Computed values

| crystal | symmetry | theory | remark | result |
|---|---|---|---|---|
| Na₂MgZrSeS₃ | P1, No. 1 | HSE12s | doubtful: it includes the strain energy of another functional's geometry | relative energy vs. Pm ordering -4.902 meV atom⁻¹ |
| Ba2AsBr | R-3m | SevenNet-l3i5 (machine-learned potential) | - | elastic constant C44 10.24 GPa; Hill-averaged Poisson ratio 0.294; speed of sound (longitudinal, polycrystalline) 2.520 km s⁻¹; isotropic aggregate V_S 1.360 km s⁻¹; Debye temperature from elastic wave velocities 133.1 K |